First-principles data

Si–V pair (neutral atoms, isolated), lowest electronic state found, relative to the separated-atom limit
functional: scalar-relativistic r2SCAN
remark: not checked against measurements
interaction energy at a separation of 0.45 Å: 939.0 eV
interaction energy at a separation of 0.5 Å: 697.7 eV
interaction energy at a separation of 0.6 Å: 415.4 eV
interaction energy at a separation of 0.7 Å: 266.4 eV

SiI$_2$OCH$_3$* dissociation to CH$_3$O* + SiI$_2$* on TaSi$_2$(10-12)-Si
functional: optB88-vdW//rev-vdW-DF2
remark: not checked against measurements
energy of reaction with all species adsorbed separately: 0.07 eV

perovskite SrTiO$_3$ supercell of 4 formula units with 1 Ti replaced by Ga and 1 H added interstitially, most stable of the arrangements considered, mechanically free, symmetry Pm
functional: r2SCAN+rVV10
remark: not checked against measurements
O contribution to the valence band maximum: 0.98
proportion of the conduction band edge derived from titanium states: 0.93

a-Ga-Zn-O (cation ratio Ga:Zn = 1:1), O atom (bonded to 1 Ga and 2 Zn at 1.85 to 1.94 Å), no defects, quench #1
functional: DFT (r2SCAN)
remark: such values missed their lab check; a learned potential made the glass
C_Q(¹⁷O): -4.22 MHz
electric field gradient asymmetry parameter: 0.67

amorphous TiO$_2$ with 4.1 OH/nm², H2 adsorbed on a full inhibitor layer of acetic acid (bound by AcOH + OH* → C2H3O2* + H2O; 4.1 per nm²), 10 Pa gas pressure, 1.46 nm² cell
functional: transition-state theory on optB88-vdW//r2SCAN+rVV10
remark: r2SCAN+rVV10 missed its lab check on layers' densities and losses; one patch of a glass that a learned potential made
log10 θ$_{mol}$,eq (fractional, non-reactive) at 250 °C: -7.6

O-precovered Ru(0001) (11.8 O per nm²) with adsorbed HCOO, cell cross-section 1.02 nm^2
functional: rev-vdW-DF2
net atoms-in-molecules (AIM) charge of the adsorbate: -0.46 e
work-function difference between the surface with and without the adsorbate: -0.43 eV
ω$_{max}$ of the adsorbate (harmonic): 2975 cm-1

BaHg2Tl2 (P42/mnm), r2SCAN structure
functional: HSE06 + Boltzmann transport with a constant mean free path
remark: the same calculation in r2SCAN missed its lab check; the mean Hall coefficient's sign depends on the scattering that is assumed
Hall carrier concentration n$_H$ at 295 K (from the magnitude of the mean R$_H$): 6.43 ×10²² cm⁻³
Hall mobility per nm of mean free path at 295 K: 0.301 cm2/V·s

rutile GeO2 (P42/mnm), Cu on Ge's site, in its lowest form at each charge
functional: DD-r2SCAN
remark: not checked against measurements
acceptor ionization energy (0/-1): 0.97 eV
pressure derivative of the (0/-1) level position above the valence-band maximum: -7 meV/GPa
d[E$_C$ − ε(0/-1)]/dP: 59 meV/GPa

HfO$_2$ (Pca2₁) doped with C at 3.12% of the cation sublattice, zero external stress, single Hf$_{31}$CO$_{64}$ SQS cell, concerted ferroelectric switching by O migration across the cation layers via Pbcm
functional: r2SCAN+rVV10
remark: this method missed its lab check; real films switch at far lower fields
intrinsic E$_c$ from the steepest slope of the path (forward): 22.5 MV/cm
ideal coercive field from the steepest point of the switching energy profile, backward: 31.2 MV/cm

CaCd2 (Imma), r2SCAN structure, axes a < b < c
functional: LAK + Boltzmann transport with a constant mean free path
remark: not checked against measurements
Δρ$_⊥$/ρ$_0$ (orbital, averaged over three axes, Bλ = 100 T·nm): 3.3 %
Δρ$_⊥$/ρ$_0$ (orbital, averaged over three axes, Bλ = 1000 T·nm): 67 %
longitudinal orbital magnetoresistance Δρ/ρ at Bℓ = 100 T nm, averaged over three axes: 1.7 %
longitudinal orbital magnetoresistance Δρ/ρ at Bℓ = 1000 T nm, averaged over three axes: 29 %

Ag dopant at the coincident-lattice interphase boundary between Cu(111) and body-centred cubic Ta(110), solute coverage 1 atom per 0.78 nm², 14:10 coincidence cell, 10.2° rotation, Ta strained 3.1% and -2.7%
functional: RPBE
remark: the same calculation in r2SCAN missed its lab check; an idealized interface, with no sites tried inside the Ta; the conductor would break within itself first
ΔW$_{sep}$ per solute atom (Rice-Wang), solute on the Ta fracture surface, negative for embrittlement: -0.80 eV

gas-phase reaction Al(C2H5)2(MeCp) → Al(C2H5)2 + MeCp
functional: a collision-limit estimate on PBE0-D3(BJ) with Lindemann falloff
remark: not checked against measurements
upper-limit log10 k (k in s⁻¹) at 300 °C with 100 Pa of N$_2$ as bath gas: -8.5

TiOF$_4$²⁻ ion in water solution, dist. sq. pyramidal, mult. = 1
functional: B3LYP-D4/C-PCM with no outer waters
highest harmonic vibrational frequency: 909 cm-1

the gas-phase dissociative ionization e⁻ + SiF3(NHMe) → SiF3 + NHMe⁺ (rearranged) + 2 e⁻
functional: ωB97M-V//ωB97X-D3(BJ)
remark: not checked against measurements
0 K thermochemical threshold energy: 10.80 eV

gaseous CrO2F⁻, triplet, anion of: fluorodioxochromium
functional: ωB97X-D3(BJ)
harm. freq. (mode 1/6, ascending): 196 cm-1
harm. freq. (mode 2/6, ascending): 221 cm-1
harm. freq. (mode 3/6, ascending): 312 cm-1
harm. freq. (mode 4/6, ascending): 590 cm-1
harm. freq. (mode 5/6, ascending): 989 cm-1
harm. freq. (mode 6/6, ascending): 994 cm-1

theta-alumina, H$_\text{i}$, charge 0, spin 1/2, about Cs symmetry, nucleus: Al with 6 O at 1.83 to 2.01 Å, 4.29 Å from the atom with the most spin
functional: r2SCAN on HSE06 geometries
remark: this charge is never the stable one
quadrupole coupling constant C$_Q$(²⁷Al): 4.03 MHz
spin density integrated over the atom's Voronoi cell: 0.005 electrons

aqueous cleavage of the Si-Si bond of SiH-Si at a corner of a ten-atom cage cut from silicon and capped with H, as on a (111) face (a cluster model of silicon) by HF, with 3 extra explicit water molecules and 1 M etchant, via an associative route
functional: LC-ωPBE-D3(BJ)/SMD//B3LYP-D4
remark: this method missed its lab check
ΔG‡ at 25 °C (maximum rise in G from the reactants or any prior minimum): 144.5 kJ/mol
log10 k (Eyring, per bond, k in s⁻¹, 25 °C, 1 M etchant): -12.5

bare, unpassivated (110) RuAl, intact adsorbed SiBr4, surface concentration Γ = 1.00 nm⁻²
functional: r2SCAN on r2SCAN+rVV10 geometries
remark: at best metastable, as a reacted form is lower
work function after adsorption: 4.06 eV

free-standing 2H-MoTe$_2$ monolayer with an adsorbed C atom
functional: r2SCAN+rVV10
remark: the same atoms are lower as another defect; not checked against measurements
binding energy of the free neutral atom to the sheet (positive if bound): 2.98 eV

solid In(OtBu)3(C2H7N) (C2H7N has SMILES CNC), molecular crystal, SG P21/c, 4 f.u./primitive cell, hypothetical packing from the Ga analog, disordered structure modeled as ordered
functional: PBE0-D4//rev-vdW-DF2
remark: the same calculation in rev-vdW-DF2 missed its lab check on differences between like compounds; the real compound may be bridged, and far less volatile
static sublimation energy without vibrational contributions: 113.7 kJ/mol
ΔH$_{sub}$(298 K) estimated as ΔE$_{static}$ − 2RT: 108.7 kJ/mol
D4 dispersion contribution to the static sublimation energy: 105.8 kJ/mol

a-InGaZnO$_4$ cooled at a rate of 3 × 10¹² K/s, O atom (neighbours Ga at 1.88 Å (which has 3 O), Ga at 1.88 Å (4 O), Zn at 2.09 Å (4 O); 2.52 Å from the defect) at an O vacancy (charge +1; the missing O was bonded to 2 Ga and 2 Zn; nearest metals Ga at 1.8 Å, Zn at 2.0 Å, Zn at 2.3 Å, Ga at 2.4 Å and Ga at 3.6 Å)
functional: LAK on r2SCAN geometries
remark: not checked against measurements; a learned potential made the glass; this form is never the stable one in HSE06
¹⁷O isotropic hfcc: -46.4 MHz
¹⁷O hyperfine tensor eigenvalue closest to zero: -36.7 MHz
intermediate-magnitude ¹⁷O A-tensor principal component: -37.0 MHz
oxygen-17 principal hyperfine parameter A of largest magnitude: -65.4 MHz

4H-SiC (P63mc), Cu on Si's site, on the hexagonal site of Si, net spin 1 μB at charge -2 and 0 μB at charge -3
functional: HISS
remark: such values missed their lab check
luminescence band width at 0 K for capture of a hole by the defect with charge -3: 0.38 eV

bare (110) face of tungsten, reaction Hf(OtBu)4 → Hf(OtBu)3* + OtBu* (Hf(OtBu)4 = tetrakis(tert-butoxo)hafnium), 10 Pa gas pressure, 1.48 nm² cell
functional: transition-state theory on r2SCAN+rVV10
remark: this method missed its lab check on sticking probabilities; crowded by its periodic images; the product can fall back, so it assumes a further step that takes 1 s; with estimated vibrations
common logarithm of the net per-site reaction rate in s⁻¹ at 150 °C, competition from other reactions ignored: 2.9
common logarithm of the net per-site reaction rate in s⁻¹ at 250 °C, competition from other reactions ignored: 2.1
common logarithm of the net per-site reaction rate in s⁻¹ at 350 °C, competition from other reactions ignored: 1.6
common logarithm of the net per-site reaction rate in s⁻¹ at 450 °C, competition from other reactions ignored: 1.2

layered hexagonal (held flat) ZnO with uncompensated vacancies on 6.25% of the O sites, fully relaxed Zn$_{48}$O$_{45}$ supercell
functional: r2SCAN+rVV10
remark: not checked against measurements
ΔE relative to wurtzite: 123.0 meV per formula unit